DFT results

Calculations on one Xe atom on free-standing monolayer h-BN with a four-atom hole (one N and its three neighbours) whose 6 rim atoms are replaced by O with transition-state theory on HSE06-D3(BJ) on r²SCAN+rVV10 geometries (remark: not checked against measurements; rough, by a factor of ten or more; no tunnelling) yield a log10 of the permeation rate per pore in s⁻¹ from the gas at 1 bar and 25 °C of -48.8 and a log10 of the permeation rate per pore in s⁻¹ from the gas at 1 bar and 400 °C of -18.5.